[r2SCAN+rVV10] tetragonal Nb₄O₅ (101) on hexagonal Li₃P (10-11) (remark: this method failed a lab check: work of separation): work of separation = 2.12 J/m^2
[dielectric-dependent PBE0] a-Hf₀.₇Ga₀.₃O₁.₈₅/single-layer MoS₂ heterojunction (remark: a learned potential made the glass; this method failed its lab check): theoretical energy gap of the insulator = 5.968 eV